{"formula": "the reaction TiCl4* + SiI3* → TiCl3* + SiClI3* on Si-terminated C49-TiSi2(021) (axes a < c < b)", "xc": "r2SCAN+rVV10//rev-vdW-DF2", "remark": "the same calculation in rev-vdW-DF2 missed its lab check; the surface itself rearranges; an adsorbate has partly split; close to its periodic image, so may depend on the cell's size; DFT didn't follow the whole path", "reaction barrier referenced to the separately adsorbed reactants [eV]": 0.35}
{"formula": "Al₃Sc", "sg": "Pm3̄m", "case": "isolated 0.71 nm thick (111) slab, 3-atomic-layer slab, ordered O adsorption on the top side at a coverage of 3.5 × 10¹⁴ atoms/cm², conduction along [12̄1] at 300 K", "xc": "PBEsol on rescaled r2SCAN geometries", "remark": "not checked against measurements; for the clean film: very sensitive to the Fermi level", "ballistic conductance normalized to the clean-film value in the same crystallographic direction": 1.39}